First-principles data

compound & symmetry & case & functional & remark & surface energy [J/m²] \\
\hline
MnCoPt2Ni2 & P2/m & (001) surface, 6.3 Å film & r²SCAN & - & 1.35 \\
orthorhombic PtSnTe & Pca2_1 & (100) slab, film thickness 6.5 Å & BEEF-vdW & doubtful: it includes the strain energy of another functional's geometry & 0.72 \\
orthorhombic Sc2Ni2Zn & Immm & (010) slab, film thickness 10.2 Å & r²SCAN & - & 1.85 \\
orthorhombic CaPb2Te3 & Immm & (010) slab, film thickness 6.4 Å & HSE06 & - & 0.16 \\
tetragonal CaPdPtGe2 & I-4m2 & (100) slab, film thickness 6.4 Å & HSE12s+SOC & doubtful: it includes the strain energy of another functional's geometry & 0.96 \\
CaLa2Pt2 & P4/mbm & (100) surface, 4.0 Å film & HISS+SOC & doubtful: it includes the strain energy of another functional's geometry & 0.90 \\
ferberite (iron tungstate) & P2/c & (001) slab, film thickness 4.9 Å & r²SCAN & - & 0.86 \\
ε-Cu3Sn & Pmmn & (001) slab, film thickness 4.8 Å & HSE06 & doubtful: it includes the strain energy of another functional's geometry & 0.80 \\
tetragonal SrSiAs2 & I-42d & (110) slab, film thickness 12.6 Å & MS2 & doubtful: it includes the strain energy of another functional's geometry & 0.59 \\
tetragonal Ni4Au3 & I4/mmm & (100) slab, film thickness 4.1 Å & HSE06 & doubtful: it includes the strain energy of another functional's geometry & 1.11 \\
tetragonal Zr5RuFe4 & P4/mmm & (110) slab, film thickness 6.7 Å & PBEsol & - & 2.28 \\
cubic silver astatide & F-43m & (110) slab, film thickness 7.0 Å & HSE06 & - & 0.08 \\
trigonal Ti2AgAl3 & P3m1 & (11-20) slab, film thickness 8.7 Å & PBEsol & - & 1.49 \\
tetragonal Mg5Cu4Zn & P4/mmm & (101) slab, film thickness 9.2 Å & PBEsol & - & 1.25 \\
monoclinic RhPt8Al2 & C2/m & (001) slab, film thickness 5.9 Å & r²SCAN & - & 1.82 \\
Ni2CuAl & I4/mmm & (100) surface, 5.6 Å film & HSE06 & doubtful: it includes the strain energy of another functional's geometry & 1.99 \\